Computed values

Crystal & Symmetry & Method & Result \\
\hline
rubidium sodium lithium arsenide RbNaLiAs & No. 160 & DFT-PBEsol & elastic constant C44 4.37 GPa; Poisson's ratio (Hill average) 0.255; longitudinal speed of sound in a polycrystal 3.251 km/s; transverse speed of sound in a polycrystal 1.864 km/s; elastic Debye temperature 198.9 K \\
W3Mo2Ru intermetallic & No. 123 & PET-OMAD-S (machine-learned potential) & elastic constant C44 99.49 GPa; Poisson's ratio (Hill average) 0.359; longitudinal speed of sound in a polycrystal 5.167 km/s; transverse speed of sound in a polycrystal 2.426 km/s; elastic Debye temperature 328.1 K \\
lanthanum nickel aluminum germanide LaNiAl4Ge2 & No. 166 & MACE-MPA-0 (machine-learned potential) & elastic constant C44 31.59 GPa; Poisson's ratio (Hill average) 0.301; longitudinal speed of sound in a polycrystal 5.127 km/s; transverse speed of sound in a polycrystal 2.734 km/s; elastic Debye temperature 336.1 K \\
titanium tin telluride Ti6SnTe2 & No. 189 & PET-OMat-S (machine-learned potential) & elastic constant C44 40.65 GPa; Poisson's ratio (Hill average) 0.364; longitudinal speed of sound in a polycrystal 4.887 km/s; transverse speed of sound in a polycrystal 2.259 km/s; elastic Debye temperature 283.8 K \\
lanthanum yttrium phosphide LaYP2 & No. 123 & PET-MAD-S 1.6 (machine-learned potential) & elastic constant C44 40.94 GPa; Poisson's ratio (Hill average) 0.218; longitudinal speed of sound in a polycrystal 5.622 km/s; transverse speed of sound in a polycrystal 3.375 km/s; elastic Debye temperature 378.1 K \\
TiNiCuAl intermetallic & No. 216 & DFT-PBEsol & elastic constant C44 109.0 GPa; Poisson's ratio (Hill average) 0.320; longitudinal speed of sound in a polycrystal 6.318 km/s; transverse speed of sound in a polycrystal 3.254 km/s; elastic Debye temperature 464.3 K \\
TiPd2In intermetallic & No. 225 & DFT-HSE06 & elastic constant C44 68.77 GPa; Poisson's ratio (Hill average) 0.391 \\
Sc4Zn3Mg & R-3m & PET-MAD-S 1.6 (machine-learned potential) & elastic constant C44 36.23 GPa; Poisson's ratio (Hill average) 0.246; longitudinal speed of sound in a polycrystal 5.315 km/s; transverse speed of sound in a polycrystal 3.084 km/s; elastic Debye temperature 377.9 K \\
Ag2ZnIn intermetallic & No. 160 & PET-MAD-S 1.6 (machine-learned potential) & elastic constant C44 11.86 GPa; Poisson's ratio (Hill average) 0.380; longitudinal speed of sound in a polycrystal 3.107 km/s; transverse speed of sound in a polycrystal 1.366 km/s; elastic Debye temperature 171.0 K \\
Cu3Ti intermetallic & No. 225 & DFT-PBEsol & elastic constant C44 99.68 GPa; Poisson's ratio (Hill average) 0.373 \\
TlSb2O4Br & No. 123 & MACE-MPA-0 (machine-learned potential) & elastic constant C44 10.12 GPa; Poisson's ratio (Hill average) 0.304; longitudinal speed of sound in a polycrystal 3.515 km/s; transverse speed of sound in a polycrystal 1.864 km/s; elastic Debye temperature 242.6 K \\
sodium tantalum sulfide Na3TaS4 & No. 121 & DFT-HSE06 & elastic constant C44 8.52 GPa; Poisson's ratio (Hill average) 0.364; longitudinal speed of sound in a polycrystal 3.477 km/s; transverse speed of sound in a polycrystal 1.609 km/s; elastic Debye temperature 176.8 K \\